GGA-PBE run on MnTiH₇ (space group R3m) finished: net spin moment = 0.0 μB/atom
GGA-PBE run on FeOCl-type TiOCl finished: net spin moment = 0.0 μB/atom
r2SCAN+rVV10 run on NiK₂I₆ (space group Fm3̄m) finished: net spin moment = 0.0 μB/atom
r²SCAN run on Ga₃Co₂Gd (space group P6/mmm) finished: net spin moment = 0.1 μB/atom